First-principles data

crystal & symmetry & system & theory & result \\
\hline
monoclinic PuCa$_2$NaTe$_4$ & P2/m & - & HSE06 & theoretical E$_g$ (direct) 1.53 eV \\
monoclinic Ho$_2$LaNa$_3$Te$_6$ & C2/m & - & r²SCAN+rVV10 & Bader volume averaged over Na sites 10.1 Å3; Bader volume averaged over La sites 23.1 Å3; Bader volume averaged over Ho sites 17.5 Å3; Bader volume averaged over Te sites 48.9 Å3 \\
K5Zr2F13 & C2/m & - & r2SCAN & K 3p orbital occupancy per atom 6.0; centre of gravity of the occupied K 3p states with respect to the top of the valence band -9.22 eV; Zr 4d orbital occupancy per atom 1.5; centre of gravity of the occupied Zr 4d states with respect to the top of the valence band -2.41 eV; F 2p orbital occupancy per atom 5.7; centre of gravity of the occupied F 2p states with respect to the top of the valence band -1.27 eV \\
La3Ag2Ga9 & Immm & - & r2SCAN & average Bader charge of La 1.41 e; average Bader charge of Ag -0.47 e; average Bader charge of Ga -0.37 e \\
triclinic K$_4$MnRu$_4$(CO$_3$)$_8$·8H$_2$O & P$\bar{1}$ & recoil-free γ-ray resonance absorption by ruthenium-99 & r²SCAN+rVV10 & average Mössbauer isomer shift (IS) referenced to ruthenium metal -0.41 mm/s \\
tetragonal Au$_3$AgSr$_2$As$_4$ & P$\bar{4}$m2 & - & r2SCAN & Im ε$_{inter}$ at ħω = 0.5 eV 31; Im ε$_{inter}$ at ħω = 0.75 eV 24; Im ε$_{inter}$ at ħω = 1 eV 15; Im ε$_{inter}$ at ħω = 1.25 eV 12; Im ε$_{inter}$ at ħω = 1.5 eV 14; Im ε$_{inter}$ at ħω = 2 eV 11 \\
tetragonal Al$_4$MnCdSe$_8$ & P$\bar{4}$ & - & r²SCAN+rVV10 shifted to the HSE06 gap & photon energy hν at the 1 per micron onset of direct absorption 3.36 eV; theoretical onset energy in excess of the band gap E$_g$ 0.18 eV; photon energy hν at the 10 per micron onset of direct absorption 4.06 eV; 589 nm absorption coefficient due to k-conserving transitions 0.00 per μm; maximum theoretical PV efficiency for a 0.5-micrometer-thick absorber (direct absorption only) 1.9 % \\
C23H45N3O3 & P1 & - & r²SCAN+rVV10 & Bader volume averaged over C sites 8.0 Å3; Bader volume averaged over H sites 6.4 Å3; Bader volume averaged over O sites 16.4 Å3; Bader volume averaged over N sites 13.9 Å3 \\
orthorhombic FeAg$_2$F$_5$ & Immm & - & r²SCAN+U & modulus of elasticity in shear 20.9 GPa; Young's modulus 56.8 GPa; lateral contraction ratio ν 0.36; ρ 5.53 g/cc; inverse volume compressibility 59.2 GPa; universal anisotropy index A^U 2.5 \\
orthorhombic Cd$_7$Th$_6$ & Pbam & - & r2SCAN & Im ε$_{inter}$ at ħω = 3 eV 8.1; Im ε$_{inter}$ at ħω = 5 eV 7.0 \\
Sc6SnSi2 & Immm & - & r2SCAN & largest spin magnetic moment in an atom-centered sphere 0.37 μ_B \\
tetragonal ordered Sr$_{0.75}$Ca$_{0.25}$Se & P4/mmm & - & r²SCAN+rVV10 & band gap pressure coefficient -46.1 meV/GPa; theoretical hydrostatic deformation potential of the gap (dE_g/dlnV) 2.22 eV; theoretical volume deformation potential of the minimum direct band gap 2.22 eV; inverse volume compressibility 48.1 GPa \\
BaAu5 & P6/mmm & - & r2SCAN & hyperbolic window width 0.00 eV; mean imaginary part of the interband dielectric function from 800 to 2500 nm 21 \\
orthorhombic Ba$_3$B$_4$H$_{12}$O$_3$ & Cmc2$_1$ & - & r2SCAN & electron effective mass m$_n$* (density of states) 0.80 m_e; effective density of states in the conduction band at room temperature 1.8e+19 per cm³; energy offset of the second conduction band from the first 0.29 eV; hole effective mass 3.8 m_e; m*$_{DOS}$,h 3.4 m_e; VB effective density of states at room temperature 1.6e+20 per cm³ \\
triclinic IrPdAg$_2$F$_8$ & P$\bar{1}$ & - & r2SCAN & average Bader charge of Ag 0.88 e; average Bader charge of Pd 1.14 e; average Bader charge of Ir 2.13 e; average Bader charge of F -0.63 e \\
orthorhombic C$_3$HO$_6$Tb & Pnma & - & r²SCAN+rVV10 & formation energy per atom -1.84 eV per atom \\
monoclinic C$_{12}$H$_{14}$Br$_2$SiZr & C2/c & - & HSE06 & theoretical E$_g$ (direct) 3.52 eV; theoretical band gap in the presence of spin-orbit coupling 3.52 eV \\
tetragonal SnZr$_2$Sc & P4/mmm & - & r2SCAN & avg. spin mag. moment per Zr (own + induced) 0.45 μ_B \\
hexagonal Co$_3$SrB$_2$ & P6/mmm & - & r2SCAN & ω$_p$ 3.20 eV; root-mean-square Fermi velocity 3.69 ×10⁵ m/s; ρλ 19.3 ×10⁻¹⁶ Ω m²; lowest plasma frequency ω$_p$ 3.03 eV; max. plasma freq. 3.52 eV; product of bulk resistivity and mean free path (ρ$_{0λ}$) along the optimal axis 16.3 ×10⁻¹⁶ Ω m² \\
orthorhombic Sn$_6$Ti$_5$Sc$_5$ & Amm2 & - & r2SCAN & theoretical electronic band gap 0.00 eV \\
triclinic C$_{30}$H$_{24}$N$_6$ & P$\bar{1}$ & - & r²SCAN+rVV10 & electron band mass 3.90 m_e \\
IrZnIn2 & P63/mmc & - & r2SCAN & single-crystal elastic constant C11 200 GPa; single-crystal elastic constant C12 125 GPa; single-crystal elastic constant C13 70.7 GPa; single-crystal elastic constant C33 234 GPa; single-crystal elastic constant C44 43.6 GPa \\
tetragonal Ga$_3$Ag$_5$Sr$_2$ & P$\bar{4}$m2 & - & r2SCAN & shortest Ag–Ga bond length 2.58 Å; closest Ga–Ga contact distance 2.64 Å; closest Ag–Ag contact distance 2.78 Å; shortest Sr–Ag bond length 3.35 Å \\
trigonal MoPaCeO$_6$ & P$\bar{3}$1c & - & HSE06 & max. abs. magnetic moment per Mo atom (within atomic spheres) 1.57 μ_B; max. abs. magnetic moment per Ce atom (within atomic spheres) 0.23 μ_B \\